Simulation summary

crystal	symmetry	theory	remark	formation energy per atom [eV atom⁻¹]
LaHgSbO	P4/nmm	r2SCAN	-	-1.8
rubidium silver thorium oxide Rb2Ag2ThO4	#12	MACE-MPA-0 (machine-learned potential)	-	-1.8
ordered K1.5Rb0.5AgBi	#6	r2SCAN	-	-0.4
ordered Sn0.2Si0.4Ge0.4	#8	PET-MAD-S 1.6 (machine-learned potential)	-	0.1
hafnium zirconium tungsten nitride HfZr2WN4	#25	HSE06	doubtful: it includes the strain energy of another functional's geometry	-1.3
ScAlN2	P4/nmm	PBEsol	-	-1.6
Ba2SrTl3S3Cl3	#8	r2SCAN+rVV10	-	-1.9
lanthanum chromium molybdenum oxide La2CrMoO8	#5	vdW-DF2	doubtful: it includes the strain energy of another functional's geometry	-2.9
Ru2CuAl3 intermetallic	#65	mBEEF	-	-0.8
Y3CuZrS7	P63mc	r2SCAN	-	-2.0
WRh3 intermetallic	#194	rSCAN	doubtful: it includes the strain energy of another functional's geometry	-0.3
rubidium rhodium sulfide RbRhS2	#166	r2SCAN	-	-0.9
thallium scandium cadmium fluoride TlScCdF6	#149	HSE06	-	-3.0
Mg3Y2Sc intermetallic	#123	PBEsol	-	-0.1
platinum gallium silicide Pt4GaSi	#123	LAK	-	-0.7
AgCuIn2 intermetallic	#38	PET-OMat-S (machine-learned potential)	-	0.0